DFT results

We ran HSE06 on a defect pair of substitutional Mg on the Zn site and a missing In atom ($\mathrm{Mg_{Zn}}$–$\mathrm{v_{In}}$) in InGaZnO$_4$ (indium gallium zinc oxide) (space group No. 10) (with its cations ordered, on the In site with 6 O neighbours at a mean 2.19 Å, net spin 1 μB at charge -2 and 0 μB at charge -3) (remark: the same atoms are lower as another defect; the pair isn't bound at some charges; such energies were too low in their lab check) and found that its vertical emission energy for radiative electron capture at charge state -2 is 0.21 eV, its vertical electron photoionization energy of the defect in charge state -3 is 2.43 eV, its vertical emission energy for radiative capture of a hole by the defect in charge state -3 is 0.59 eV and its vertical photoionization energy for hole emission from charge state -2 is 2.81 eV. When the band of the antisymmetric N-H stretch of weakly hydrogen-bonded NH2 bonded to Hf and Si (the higher in wavenumber of 2 such; one mode per cell) at the reacting site after the step N-H* + N-HfCl3* → (N)2HfCl2* + HCl (earlier: HfCl4 binds at N-H and loses Cl as HCl) on β-Si$_3$N$_4$(0001) surface terminated with 6.0 NH$_2$ and 6.0 NH per nm² (1.5 nm² cell) is calculated with PBEsol (remark: not checked against measurements; another conformer than in r2SCAN+rVV10; the product may have lower forms), the infrared intensity per cell for polarization perpendicular to the surface is 14 km/mol. When the ligand redistribution SiHCl$_3$(g) + BBr$_3$(g) → SiHBrCl$_2$(g) + BBr$_2$Cl(g) is calculated with PBE0-D3(BJ)//ωB97X-D3(BJ) (remark: not checked against measurements), the activation enthalpy ΔH‡ at 298 K for the singlet pathway from isolated reactants is 106.4 kJ/mol. We ran RPBE//rev-vdW-DF2 on the surface reaction Mo(NH)(PF$_3$)$_4$(ads) → Mo(NH)(PF$_3$)$_3$(ads) + PF$_3$(ads) on Mo/N-terminated β-Mo$_2$N(001) (remark: this method puts whole depositions too far uphill; a bond is so stretched that an adsorbate may be little more than its pieces) and found that its energy of reaction with all species adsorbed separately is -0.74 eV. When substitutional Ag on the Al site ($\mathrm{Ag_{Al}}$) in AlN (aluminium nitride) (net spin 3 μB at charge +1 and 2 μB at charge 0) is calculated with HSE06 + one-dimensional multiphonon theory (remark: such values missed their lab check badly, and real capture can be far faster), the hole-capture cross section of the 0 charge state at 300 K, direct multiphonon process is 1.6e-17 cm², the hole-capture cross section of the 0 charge state at 150 K, direct multiphonon process is 1.8e-17 cm², the hole-capture cross section of the 0 charge state at 450 K, direct multiphonon process is 1.8e-17 cm², the hole capture coefficient C$_p$ at 300 K by direct multiphonon capture, initial charge state 0 is 1.5e-10 cm³/s and the activation energy of the hole capture cross section near 300 K for charge state 0 is 0.00 eV. We ran RPBE on rescaled r2SCAN geometries on a self-supporting film (orientation (100), thickness 1.1 nm) of TaN (tantalum(III) nitride) (space group No. 225) (5 atomic layers, 300 K, current along [011]) (remark: not checked against measurements) and found that its ballistic-limit G/W (chemical potential shift Δμ = -0.2 eV) is 15.8 G₀/nm, its ballistic-limit G/W (chemical potential shift Δμ = -0.1 eV) is 16.1 G₀/nm, its ballistic-limit G/W (chemical potential shift Δμ = +0.1 eV) is 16.6 G₀/nm and its ballistic-limit G/W (chemical potential shift Δμ = +0.2 eV) is 16.2 G₀/nm. We ran r2SCAN with a full core hole on an O atom (neighbours Zn at 1.92 Å (which has 3 O), Zn at 1.96 Å (4 O), Zn at 2.03 Å (3 O), In at 2.35 Å (5 O); 2.66 Å from the defect) at an O vacancy (charge 0; the missing O was bonded to 1 Ga and 3 Zn; nearest metals Zn at 1.4 Å, Ga at 1.6 Å, Zn at 2.4 Å, Zn at 2.6 Å and Zn at 3.3 Å) in amorphous indium gallium zinc oxide with an atomic ratio of In:Ga:Zn = 1:3:6 (remark: such values missed their lab check; a learned potential made the glass; includes a lasting rearrangement of the glass) and found that its oxygen K-edge absorption threshold shift ΔE relative to the same atom in the absence of the defect is -0.29 eV and its O K-edge absorption centroid shift relative to the same atom without the defect is -0.10 eV. When an O atom (bonded to 4 In at 2.15 to 2.28 Å) in amorphous indium gallium zinc oxide with an atomic ratio of In:Ga:Zn = 4:1:1 (defect-free, quenched sample 5) is calculated with r²SCAN (remark: such values missed their lab check; a learned potential made the glass), the ¹⁷O C_Q is 1.99 MHz and the quadrupolar asymmetry is 0.52. When a Si atom (bonded to 1 O at 1.63 Å, 1 F at 1.77 Å and 2 Si at 2.32 Å; bonded to the added F; 1.1 Å into the Si from the interface) at a regular Si-Si bond with added F (charge +1; 0.2 Å into the amorphous SiO2 from the interface) in a stack of SiO$_2$/Si(001) is calculated with HSE06 ΔSCF (remark: atoms' shifts narrowly missed their lab check; one small model of the interface; the frozen core made Si's shifts 12% too large in test molecules), the Si 2p core-level shift relative to the same atom in the defect-free structure is 1.95 eV. When [Sn(C$_2$H$_8$NO)$_2$(OH)$_2$]²⁺(aq) (distorted seesaw, singlet, ligand bound by 2 alcohol OH, protonated at amine N ×2 and coordinated alcohol O ×2; ligand, in any protonation state: ethanolamine) is calculated with ωB97M-V/SMD//B3LYP-D4 with no outer waters, the IAO charge on Sn is 1.09 e, the mean intrinsic atomic orbital charge per ethanolamine ligand is 0.98 e, the average intrinsic atomic orbital (IAO) charge per OH ligand is -0.53 e and the max q$_{IAO}$(H) is 0.413 e. We ran HISS on a defect pair of a substitutional Bi dopant and a Si interstitial ($\mathrm{Bi_{Si}}$–$\mathrm{Si_{i}}$) in Si (elemental silicon) (net spin 0 μB at charge +1 and 1 μB at charge 0, in a metastable form at charge +1) (remark: it has rearranged away from the named sites; this method missed its lab check) and found that its (0/+) level relative to the valence band maximum is 0.44 eV and its (0/+) level's depth below the conduction band minimum is 0.97 eV. We ran ωB97M-V/SMD//B3LYP-D4 on OH⁻-mediated Si–O bond scission in the SiO$_2$ model cluster Si(OSiH$_3$)F$_2$-OSiH$_3$ in water (6 further explicit waters, etchant at 1 mol/L, an alternative to the lowest path found, associative path) (remark: this method missed its lab check) and found that its Δ‡G at 25 °C (greatest increase from the reactants or any preceding local minimum) is 71.4 kJ/mol.